When La4Si3 in #220 (temperature: 600, bands: hse06, doping: 19) is calculated with Boltzmann transport at a constant relaxation time (r2SCAN's bands fitted to HSE06's, with spin-orbit coupling), the CRTA Seebeck coefficient α at 600 K for 10¹⁹ cm⁻³ electron doping is 0.0 uV/K, the electron conductivity effective mass at 600 K and a carrier concentration of 10¹⁹ cm⁻³ is 0.46 m0, the n-type complexity factor N_v*K* at 600 K and n = 10¹⁹ cm⁻³ is 2.8, the S (p = 10¹⁹ cm⁻³, T = 600 K, constant τ) is 22 uV/K, the hole conductivity effective mass at 600 K and a carrier concentration of 10¹⁹ cm⁻³ is 0.19 m0 and the complexity factor at 600 K under 10¹⁹ cm⁻³ hole doping is 1.8.